Simulation summary

| crystal | space group | case | functional | remark | result |
|---|---|---|---|---|---|
| clean (100) surface of germanium with p(2×2) ordering of buckled dimers | - | surface Ge atom (bonded to 3 Ge, and to Si of the adsorbate; 0.4 Å below the adsorbate-free surface's top heavy atom) beside the adsorbed product of the step SiH2(NEt2)2 → SiH2(NEt2)* + NEt2*, 0.78 nm⁻² coverage | r2SCAN+rVV10 | the product may have lower forms | shortest Ge–Ge bond length 2.47 Å; largest bonded Ge–Ge distance 2.50 Å; germanium–silicon bond distance to the adsorbate 2.41 Å |
| Pt(111): cyclo[CCHCH2CH2CHCHCH2CH]* → cyclo[CCH2CH2CHCCHCH2CH]* + H* | - | - | rev-vdW-DF2 | this method missed its lab check | reaction barrier measured from the adsorbed reactant 0.48 eV |
| bare wurtzite ZnO(10-10) | - | ordered monolayer of the carboxylic acid C7HF5O2 (R-COOH → RCOO* + H*, R = pentafluorophenyl, H* on a surface anion) | optB88-vdW on rev-vdW-DF2 geometries | this kind of calculation missed its lab check | most favourable monolayer density in terms of energy per molecule (of 2.39, 2.98 and 3.98) 2.98 molecules/nm² |
| TiN(111) with a complete NH monolayer at the would-be N positions | - | Al atom (in C4H10AlO; bonded to O and C, and to 2 N of the surface) of the adsorbed product of the step N-H* + AlMe2(OiPr) → N-AlMe(OiPr)* + CH4, 1.08 nm⁻² coverage | RPBE ΔSCF on r2SCAN+rVV10 geometries | not checked against measurements; an idealized termination; the product may have lower forms; the hole is probably overscreened in this small cell | core-level Al 2p3/2 binding-energy shift (relative to Al bonded to O and 2 C in gaseous AlMe2(OiPr), after adding the adsorbate-free surface's work function) -3.62 eV |
| amorphous In-Ga-Zn oxide (In:Ga:Zn = 1:3:6) | - | Ga atom (bonded to 4 O; 3.42 Å from the defect) at an O vacancy holding one H (charge +1; as H on metal; the missing O was bonded to 1 Ga and 3 Zn; nearest metals Ga at 1.8 Å, Zn at 2.0 Å, Zn at 2.3 Å, Zn at 2.8 Å and Ga at 3.4 Å) | LAK on r2SCAN geometries | such values missed their lab check; a learned potential made the glass; the sign means little, as η is near 1 | ⁷¹Ga NMR quadrupolar coupling parameter C_Q -7.6 MHz |
| aqueous oxidation of the Si-P bond of SiH2(OH)-PH2 (a cluster model of phosphorus-doped silicon) by H2SO5 | - | 3 additional explicit water molecules, 1 M preassociated etchant, stepwise oxidation | ωB97M-V/C-PCM//B3LYP-D4 | this method missed its lab check; in ωB97M-V/SMD it lies below a neighboring minimum, so is no barrier from that side | ΔG(TS2, 2 H transfers) vs. separated reactants at 25 °C -322.9 kJ/mol; Gibbs free energy change at 25 °C on going from the separated reactants to transition state 4 (breaking of the Si-P bond) -346.8 kJ/mol |
| Ta-site P in amorphous Ru50Ta50 | - | unweighted average over sites | RPBE on r2SCAN geometries | not checked against measurements; a learned potential made the glass; only 2 sites gave a value; sites were chosen for an easy hop of the host's atom | activation barrier for a jump into an adjacent vacant Ta site 0.40 eV |
| NF3 on a (2×1)-O overlayer at threefold hollows on W(110), θ_O = 1/2 ML | - | molecular adsorption, coverage 0.88 nm⁻² | r2SCAN+rVV10 | at best metastable, as a reacted form is lower in r2SCAN+rVV10 | net QTAIM charge of the adsorbate -0.02 e; ΔΦ -0.17 eV |
| β-gallium oxide | - | Zn substituting for Ga complexed with Ti substituting for Ga, charge 0, on the Ga site with 6 O at 1.94 to 2.07 Å, atom: Ti with 6 O at 1.82 to 2.15 Å, part of the defect | r2SCAN ΔSCF | such values missed their lab check, which had only other elements | Ti 2p binding energy minus that of titanium substituting for gallium in charge state +1 -0.59 eV; initial-state contribution to the Ti 2p core-level shift relative to substitutional Ti on the Ga site in charge state +1 -0.61 eV; final-state contribution to the Ti 2p core-level shift relative to Ti on the Ga site in charge state +1 0.02 eV |
| wurtzite aluminum nitride | - | Pd substituting for Al, charge +1, spin 1, about C3v symmetry, nucleus: N with 4 Al at 1.87 to 1.90 Å, 4.79 Å from the atom with the most spin, mean of 6 alike | HSE06 hybrid DFT | - | ¹⁴N A-tensor eigenvalue of smallest magnitude 0.52 MHz; ¹⁴N principal hyperfine coupling constant (middle by magnitude) 0.53 MHz; ¹⁴N HFC tensor principal value of greatest magnitude 2.33 MHz; part of the ¹⁴N hyperfine constant a_iso due to core-electron spin polarization -0.54 MHz |
| unsupported 8-cation-layer Hf0.5Zr0.5O2 (101) slab cleaved from the centrosymmetric orthorhombic Pbcn phase | - | indices in the a, b, c = 4.9, 5.7, 5.2 Å setting, Hf/Zr alternating plane by plane, after adsorption of 2 H2O per side per 41 Å² cell | r2SCAN on r2SCAN+rVV10 geometries | not checked against measurements; it may have no barrier to the lower form; sensitive to the arrangement of H; only metastable | absolute electrostatic potential energy difference between the vacuum regions on either side of the slab 0.12 eV |
| gaseous PH(tBu) | - | name: (tert-butyl)hydridophosphorus | G0W0@ωB97X-D3(BJ)//ωB97X-D3(BJ) | not checked against measurements | IE of occupied level 7, numbered from the top with degenerate levels merged 14.0 eV; IE of occupied level 8, numbered from the top with degenerate levels merged 15.3 eV; IE of occupied level 9, numbered from the top with degenerate levels merged 15.5 eV; IE of occupied level 10, numbered from the top with degenerate levels merged 17.6 eV; IE of occupied level 11, numbered from the top with degenerate levels merged 19.8 eV; IE of occupied level 12, numbered from the top with degenerate levels merged 20.3 eV |
| adsorbed CF2 on bare amorphous Al2O3 | - | molecular adsorption, coverage 0.90 nm⁻² | ωB97M-V//r2SCAN+rVV10 | not checked against measurements; one small patch, and a learned potential made the glass; at best metastable, as a reacted form is lower in r2SCAN+rVV10 | E_ads (negative for stable adsorption) -1.46 eV |
| GaN(0001)–Al2O3 interface structure | - | Ga atom (bonded to 3 N at 1.86 to 1.87 Å; 3.2 Å from the defect's centre; 1.4 Å into the GaN from the interface at the Ga face (0001) of GaN) at an O vacancy with added 2 H (charge +4; 1.7 Å into the amorphous Al2O3 from the interface at the Ga face (0001) of GaN) in a stack | r2SCAN ΔSCF on HSE06 geometries | atoms' shifts narrowly missed their lab check; one small model of the interface; the glass has partly ordered; includes a wider rearrangement of the stack; the passivant doesn't stay bonded at the defect | Ga 2p XPS chemical shift relative to the average binding energy inside defect-free GaN 2.02 eV |
| amorphous Ga-Zn oxide (Ga:Zn = 5:1) | - | O atom (bonded to 3 Ga; 3.03 Å from the defect) at an O vacancy holding one H (charge -1; as H on metal; the missing O was bonded to 3 Ga; nearest metals Ga at 1.5 Å, Ga at 1.5 Å, Ga at 1.8 Å, Ga at 3.3 Å and Ga at 3.5 Å) | HSE06 on r2SCAN geometries | such values missed their lab check; a learned potential made the glass; metals trap two of the electrons | ¹⁷O quadrupolar coupling constant C_Q 3.93 MHz |
| a-InGaO (In:Ga = 1:2) | - | Ga atom (neighbours O at 1.82, 1.84, 1.85 and 1.86 Å; nearest metal Ga at 2.97 Å; 6.5 Å from the defect) at an O vacancy holding one H (charge 0; as H on metal; the missing O was bonded to 2 In and 2 Ga; nearest metals Ga at 1.7 Å, Ga at 2.3 Å, In at 2.4 Å, In at 2.6 Å and Ga at 3.6 Å) | HSE06 on r2SCAN geometries | a learned potential made the glass; it may ionize in a larger cell; this form is never the stable one in HSE06 | l = 0 component of the spin population in the atom's PAW augmentation sphere 0.008 electrons; p-projected spin density integrated over the atomic PAW sphere 0.006 electrons; net spin of d character in the atom's projector augmented-wave sphere 0.002 electrons |
| Si(110) slab with H atoms on the remaining surface sites | - | band of the rock of SiH2 bonded to Cl and Ge (one mode per cell) at the reacting site after the step SiH2Cl2(g) → SiH2Cl* + Cl* (at two bonded surface atoms (bare Si and bare Ge)), cell covering 1.3 square nanometres | GGA-PBEsol | the product may have lower forms | ω_harm 443 cm^-1 |
| Cl_O in amorphous In-Ga-Zn-O (In:Ga:Zn = 2:3:1) | - | avg. over sites | r2SCAN meta-GGA | a learned potential made the glass; not checked against measurements; a lower hop is often missed; one hop doesn't show how mobile it is; the sites that gave a value needn't be typical | lowest Em for one Cl hop, q = +1 1.21 eV |
| aqueous cleavage of the Si-O bond of Si(OH)2F-OH by HF2⁻ with NH4⁺ | - | microsolvated by 3 additional H2O, c(preassociated etchant) = 1 mol/L, associative path | ωB97M-V/C-PCM//B3LYP-D4 | this method missed its lab check; in ωB97M-V/SMD it lies below a neighboring minimum, so is no barrier from that side | G(TS2) − G(separated reactants) for H transfer at 25 °C 20.0 kJ/mol |
| near-interfacial V_O defect containing 2 added H atoms, a-ZrO2 on a-SiO2 | - | d_int = 1.2 Å (in a-ZrO2, from interface #1) | HSE06 hybrid DFT | one site in one model; the passivant doesn't stay bonded at the defect | total spin moment in charge state +3 1 Bohr magnetons; largest local magnetic moment by Hirshfeld analysis, on Zr, charge state +3 0.38 Bohr magnetons |
| the first transition state in the aqueous cleavage of the Ge-O bond of Ge(OH)3-OSiH3 (a cluster model of SiGe's oxide) by water | - | 4 further explicit waters, in pure water, associative path; at this point: Ge-O forms | ωB97M-V/SMD//B3LYP-D4 | - | Wiberg bond order between the central Ge and the leaving O 0.71; central Ge atomic charge (IAO) 1.76 e; q_IAO(leaving O) -0.99 e; Wiberg bond index (WBI) for the incipient Ge–O bond 0.11 |
| Cu_Ti in Ti(0001) (site depth 4.5 Å) | - | - | r2SCAN+rVV10 on rescaled rev-vdW-DF2 geometries | the same calculation in rev-vdW-DF2 missed its lab check on pure metals; magnetic, but relaxed without spin | Cu_Ti defect formation energy with chemical potentials from solid Cu and solid Ti 0.16 eV |
| MoF5 on Zn-precovered Mo(110) (14.3 Zn/nm²) | - | 1.12 nm² of surface per periodic cell | r2SCAN+rVV10//rev-vdW-DF2 | the same calculation in rev-vdW-DF2 missed its lab check on clean surfaces | adsorption energy (negative values indicate binding) -1.97 eV |
| wurtzite gallium nitride | P63mc, #186 | P substituting for N complexed with Fe substituting for Ga, most favourable atomic arrangement for each defect charge | HSE06 hybrid DFT | not checked against measurements | P_min (q = -1, EF at VBM), lowest principal value of the elastic dipole tensor Pij (P > 0 for expansion) 19.1 eV; second-largest principal value of the elastic dipole tensor Pij at q = -1 with the Fermi level at the valence band edge (positive sign for expansion) 20.0 eV; largest principal value of the elastic dipole tensor in charge state -1 with the Fermi level at the VBM (positive for lattice expansion) 20.3 eV |